First-principles data

- near-interfacial Si_i defect in a SiO2/Si3N4 stack, interface 1, 2.3 Å into a-Si3N4, charge +2: bonded to 2 N, charge -2: bonded to 1 N + 3 Si: HISS (remark: one site in one model; includes a wider rearrangement of the stack; its rebonding leaves an atom further out short of a bond; the same calculation in HSE06 missed its lab check) Hubbard U of the defect level, U_eff, with q = 0 as the middle charge state 0.42 eV
- interstitial H near the SiO2/Al0.25Ga0.75N interfaces on both polar faces, 0.0 Å into the amorphous SiO2 from interface 2, the N face, (000-1), of Al0.25Ga0.75N against SiO2, bonded to 1 O at charge +1, bonded to 1 N at charge -1: TASK (remark: one site in one model; the H stays a proton, with its electrons on the stack's own atoms; its depth differs with its charge; the same calculation in HSE06 missed its lab check) Hubbard U of the defect level, U_eff, with q = 0 as the middle charge state 0.30 eV
- O-site N near the a-HfO2/a-InGa3Zn2O8 interface, site in the amorphous InGa3Zn2O8 film, 1.5 Å off interface 1, bonds to 2 gallium and 1 hafnium: DFT-HSE06 (remark: one site in one model; includes a wider rearrangement of the stack; not converged with the cell's size; this method missed its lab check) Hubbard U of the defect level, U_eff, with q = 0 as the middle charge state -1.42 eV
- interface-adjacent O vacancy for o-HfO2(100) on a-Al2O3, site in the amorphous Al2O3 film, 0.1 Å off interface 2, bonds to 2 aluminum and 2 hafnium: DFT-r2SCAN (remark: one site in one model; a lower structure may be missing; the same calculation in HSE06 missed its lab check) Hubbard U of the defect level, U_eff, with q = +1 as the middle charge state -0.19 eV